| Formula | Symmetry | System | Theory | Remark | Result |
|---|---|---|---|---|---|
| amorphous In-Ga-Zn oxide (In:Ga:Zn = 4:2:3) | - | O atom (bonded to 1 In and 2 Zn at 1.89 to 2.02 Å), defect-free, quenched sample 1 | LAK on r2SCAN geometries | such values missed their lab check; a learned potential made the glass | oxygen-17 quadrupolar coupling C_Q 4.40 MHz |
| gaseous ScCl3(NCMe)⁺ | - | doublet, cation of: (acetonitrile)trichloroscandium | ωB97X-D3(BJ) | - | Hirshfeld partial charge on scandium 0.69 e; lowest Hirshfeld partial charge on any Cl atom -0.15 e; maximum Hirshfeld partial charge among the Cl atoms 0.03 e; Hirshfeld charge on the acetonitrile ligand 0.39 e; net Hirshfeld spin population at the Sc site 0.00; lowest Hirshfeld spin population on a single Cl atom 0.00 |
| Al + Sc system (two neutral atoms in free space) | - | lowest electronic state identified | scalar-relativistic r2SCAN | - | highest occupied molecular orbital (HOMO) energy at r = 1 Å -2.84 eV; highest occupied molecular orbital (HOMO) energy at r = 1.1 Å -2.71 eV; highest occupied molecular orbital (HOMO) energy at r = 1.2 Å -3.21 eV; highest occupied molecular orbital (HOMO) energy at r = 1.3 Å -3.32 eV; highest occupied molecular orbital (HOMO) energy at r = 1.4 Å -3.36 eV; highest occupied molecular orbital (HOMO) energy at r = 1.5 Å -3.32 eV |
| (101) face of alpha-cristobalite SiO2 carrying 4.9 hydroxyls per square nanometre as single silanols | - | C atom (in C4H10AlO4; bonded to 3 H and C; one of 2 alike) of the adsorbed product of the step O-AlMe(OiPr)* + O3 → O-Al(OiPr)(CH2-OOOH)* (earlier: AlMe2(OiPr) monomer binds at O-H and loses Me as CH4), adsorbed at an areal density of 0.61/nm² | r2SCAN on r2SCAN+rVV10 geometries | the product may have lower forms | ground-state Bader charge of C 0.04 e; final-state partial charge on C from Bader analysis, including the charge of the core hole -1.09 e; gain in QTAIM electron population of the adsorbate due to the core hole (exaggerates the charge transfer) 0.05; max–min spread in initial-state C 1s chemical shifts among like atoms 0.07 eV |
| β-Si3N4 | P63/m | interstitial Ta, charge +2, spin 3/2, about S6 symmetry, nucleus: Ta with 6 N at 2.37 Å, part of the defect and with the most spin | HSE06 hybrid DFT | transition-metal guests' couplings missed their lab check; the orbital term is left out, and may be large; the isotropic part lacks core polarization; in a test radical the isotropic part was over 25% off the all-electron value | A_dip(¹⁸¹Ta) (A∥ = A_iso + 2A_dip) -0.16 MHz |
| one cobalt atom on an unsupported 1T-phase PtS2 monolayer with one sulfur vacancy on the upper side | - | adatom arriving from the upper side, at its relaxed position, 47-atom periodic layer | HSE06+rVV10 on r2SCAN+rVV10 geometries | - | highest occupied molecular orbital (HOMO) energy with respect to the vacuum on the atom's side of the sheet -6.58 eV; absolute LUMO level on the vacuum scale, atom side -4.67 eV |
| reaction Ru(tmm)(CO)3* → Ru(CO)3* + tmm* on Ru(0001) precovered with 10.1 H per nm² | - | 1.59 nm² cell, tmm: trimethylenemethane | r2SCAN+rVV10//rev-vdW-DF2 | the same calculation in rev-vdW-DF2 missed its lab check on clean surfaces' barriers; the search may have missed a lower arrangement of the layer; DFT didn't follow the whole path; the clean surface's value is doubtful | transition-state destabilisation relative to the clean surface, both energies referenced to the gas (positive = less stable) 0.79 eV |
| gas-phase reaction between InCl3 and SiH3 yielding InCl2 and SiH3Cl by abstraction | - | - | PW6B95-D3(BJ)//ωB97X-D3(BJ) | - | ΔH of reaction at 298 K -104.2 kJ/mol |